Simulation summary

Formula  Space group  Method  Result  measured
HfNb5AlSn intermetallic  Pmm2, #25  DFT-r2SCAN  density 8.85 g/cm³; energy above competing phases 64 meV/atom; cohesive energy 5.87 eV/atom; states at Fermi level 1.42 per eV per atom  -
scandium magnesium aluminum germanide (Sc3MgAl7Ge)  Pmmm, #47  DFT-r2SCAN  density 3.35 g/cm³; energy above competing phases 61 meV/atom; cohesive energy 4.02 eV/atom; states at Fermi level 0.35 per eV per atom  -
LuMgPt2Bi2 intermetallic  P-4m2, #115  r²SCAN+rVV10  density 12.03 g/cm³; energy above competing phases 23 meV/atom; cohesive energy 4.77 eV/atom; states at Fermi level 0.32 per eV per atom  -
strontium iron oxide (SrFe2O4)  Pnma, #62  r²SCAN+U  density 5.49 g/cm³; energy above competing phases 43 meV/atom  -
Tl2BaSnTe4  Pnma  r²SCAN+rVV10  density 6.43 g/cm³; energy above competing phases 76 meV/atom; cohesive energy 3.24 eV/atom  -
thallium tantalum oxide (Tl3Ta2O6)  P6_3/mcm, #193  r²SCAN+rVV10  density 9.44 g/cm³; energy above competing phases 133 meV/atom; cohesive energy 5.86 eV/atom; states at Fermi level 0.10 per eV per atom  -
palladium platinum selenide (PdPtSe2)  P4_2/m, #84  DFT-r2SCAN  density 9.57 g/cm³; energy above competing phases 9 meV/atom; cohesive energy 4.09 eV/atom  -
BiAl5Ga5Sb7As2  P1, #1  DFT-r2SCAN  density 5.02 g/cm³; energy above competing phases 35 meV/atom; cohesive energy 3.17 eV/atom  -
IrAl4 intermetallic  C2/m, #12  DFT-r2SCAN  density 6.28 g/cm³; cohesive energy 4.81 eV/atom; states at Fermi level 0.264 per eV per atom  -
ordered Sr0.5Ca0.5SnO3  R-3, #148  DFT-r2SCAN  density 5.46 g/cm³; energy above competing phases 47 meV/atom; cohesive energy 5.19 eV/atom  -
barium tin sulfide (Ba3SnS)  Pnma, #62  r²SCAN+rVV10  density 4.52 g/cm³; energy above competing phases 39 meV/atom; cohesive energy 4.06 eV/atom  -
TiSnF6  R-3  DFT-r2SCAN  density 3.70 g/cm³; cohesive energy 4.82 eV/atom  -
rhombohedral AlNdO3  -  r²SCAN+rVV10  density 6.92 g/cm³; energy above competing phases -104 meV/atom  density 7030 kg/m³
CdCu2SiSe2S2  C2, #5  DFT-r2SCAN  density 4.93 g/cm³; energy above competing phases 12 meV/atom; cohesive energy 3.61 eV/atom  -
Pd4Si  Cmmm  DFT-r2SCAN  density 9.95 g/cm³; energy above competing phases 20 meV/atom; cohesive energy 4.69 eV/atom; states at Fermi level 0.37 per eV per atom  Pd4Si (amorphous): density 10.3 g/cm³ (298 K)
Ca7ZrN6  Ibam  DFT-r2SCAN  density 3.13 g/cm³; energy above competing phases 58 meV/atom; cohesive energy 4.64 eV/atom  -